According to r²SCAN, Zr3Ti2Ni3 [P63/mcm] (remark: metallic, and in good metals electrons carry most of the heat) has a Pugh's ductility index (B/G) of 3.07, a speed of longitudinal sound waves of 5.32 km/s, a shear wave velocity of 2.54 km/s, a mean sound velocity vm of 2.85 km/s, a Debye characteristic temperature of 333 K and a minimum lattice thermal conductivity of 0.89 W m⁻¹ K⁻¹.

According to r2SCAN+rVV10, K2ScNpSe4 [P2/m] has a Sc local moment of 0.03 μB and a Np local moment of 3.70 μB.

According to r²SCAN, LaCu3S3 [P-31m] has an electron density-of-states effective mass of 2.2 m_e, an effective density of states for electrons at T = 300 K of 8.2e+19 cm⁻³, a CB1–CB2 separation of 0.11 eV, an effective mass (holes) of 0.82 m_e, a hole DOS effective mass of 1.5 m_e and a VB effective density of states at 300 K of 4.7e+19 cm⁻³.

At the r2SCAN+rVV10 level, Ag3BrCl3 [P21/m] shows an average Bader volume of Ag of 17.9 Å3, an average Bader volume of Br of 32.7 Å3 and an average Bader volume of Cl of 24.1 Å3.

At the r2SCAN+rVV10 level, TlGe2Se4 [Cm] shows a ΔE_hull of 3 meV atom⁻¹, an energy of cohesion of 3.40 eV atom⁻¹, a crystal density of 5.56 g cm⁻³ and a heat of formation with spin-orbit effects included of -0.333 eV atom⁻¹.

According to r²SCAN, Ca3Y5 [P4/mmm] has a modulus of elasticity in shear of 20.3 GPa, a Young's modulus of elasticity of 49.2 GPa, a negative ratio of transverse to axial strain of 0.21, a crystal density of 3.18 g cm⁻³, a bulk modulus of 28.5 GPa and an elastic anisotropy index Aᵁ of 1.0.

According to r²SCAN, MgAg2Al [Fm-3m] has an unscreened intraband plasma energy of 7.62 eV, a lowest plasmon energy ħω_pl of 8.98 eV, a solar absorptance at zero transmittance of 30 %, a T_vis of a 10 nm film of 14 % and a mean imaginary part of the interband dielectric function from 800 to 2500 nm of 7.1.

At the r2SCAN+rVV10 level, TlHg5Cl11 [C2/m] shows an average Bader volume of Tl of 31.3 Å3, an average Bader volume of Hg of 21.8 Å3 and an average Bader volume of Cl of 28.3 Å3.